Calculated properties

Calculations on cubic ZrC(100) deposited on cubic ZnS(100) with r2SCAN+rVV10 yield a shortest distance across of 2.01 Å and an interface dipole of -0.85 eV.